Calculated properties

Formula & Symmetry & Case & Method & Remark & Result \\
\hline
La2SiO5 & P21/c & C on O's site, site 4e at 0.29 0.07 0.37 & r2SCAN with HSE06 band edges & - & PL FWHM (300 K, electron capture, initial charge +3) 0.74 eV \\
Ruddlesden–Popper Ti$_{2}$Sr$_{3}$O$_{7}$ & - & vanadium-for-Ti substitution & r2SCAN with HSE06 band edges & - & PL FWHM (300 K, hole capture, initial charge 0) 0.63 eV \\
InSiO3 & P-31m & Si vacancy & r2SCAN with HSE06 band edges & further charges may be stable & PL FWHM (300 K, hole capture, initial charge -3) 0.43 eV \\
half-Heusler TiPtGe & F-43m & C on Ge's site & r2SCAN with HSE06 band edges & further charges may be stable & PL FWHM (300 K, hole capture, initial charge -4) 0.18 eV \\